oxygen vacancy (V_O) in the vicinity of the Al2O3/In0.5Ga0.5As(110) interface, 0.3 Å into the amorphous Al2O3 from interface 1, the upper (110) face of In0.5Ga0.5As against Al2O3; TASK (remark: one site in one model; shallow levels aren't counted; includes a wider rearrangement of the stack); stable charge state across the In0.5Ga0.5As band gap: 0.00 e